DFT results

HSEsol run on La7Bi2Br6 (Fm-3m) finished: ρ = 6.55 g/cc, energy above the convex hull of competing phases = 154 meV atom⁻¹
r2SCAN run on MnPd2 (P4/mmm) finished: ρ = 10.05 g/cc, energy above the convex hull of competing phases = 43 meV atom⁻¹, cohesive energy = 4.22 eV atom⁻¹, DOS at the Fermi level = 0.35 per eV per atom
r2SCAN run on MgMn3Al2Ge2 (P-4m2) finished: ρ = 5.29 g/cc, cohesive energy = 3.40 eV atom⁻¹, DOS at the Fermi level = 0.422 per eV per atom
r2SCAN+U run on LaNi2NO5 (P-1) finished: ρ = 5.15 g/cc, energy above the convex hull of competing phases = 66 meV atom⁻¹, DOS at the Fermi level = 0.23 per eV per atom
r2SCAN+rVV10 run on Fr2RbSb (F-43m) finished: ρ = 5.72 g/cc, energy above the convex hull of competing phases = 10 meV atom⁻¹
r2SCAN+rVV10 run on BiScIrO6 (Pnc2) finished: ρ = 8.13 g/cc, energy above the convex hull of competing phases = 66 meV atom⁻¹, cohesive energy = 5.25 eV atom⁻¹, DOS at the Fermi level = 0.24 per eV per atom
r2SCAN+rVV10 run on CuWNO6 (P-1) finished: ρ = 5.54 g/cc, energy above the convex hull of competing phases = 39 meV atom⁻¹, cohesive energy = 5.10 eV atom⁻¹
r2SCAN run on Mn2Al3 (P4_132) finished: ρ = 4.54 g/cc, energy above the convex hull of competing phases = 92 meV atom⁻¹, cohesive energy = 3.65 eV atom⁻¹, DOS at the Fermi level = 0.42 per eV per atom
r2SCAN+U run on MgCo2O3 (P-3m1) finished: ρ = 5.51 g/cc, energy above the convex hull of competing phases = 5 meV atom⁻¹
r2SCAN run on Mg2BeSi3N6 (Cc) finished: ρ = 3.20 g/cc, energy above the convex hull of competing phases = 36 meV atom⁻¹, cohesive energy = 5.51 eV atom⁻¹
r2SCAN run on CaRu2As2 (I4/mmm) finished: ρ = 7.19 g/cc, energy above the convex hull of competing phases = -85 meV atom⁻¹, cohesive energy = 4.82 eV atom⁻¹, DOS at the Fermi level = 0.27 per eV per atom
r2SCAN+rVV10 run on LaMoS3 (Pnma) finished: ρ = 5.55 g/cc, cohesive energy = 5.57 eV atom⁻¹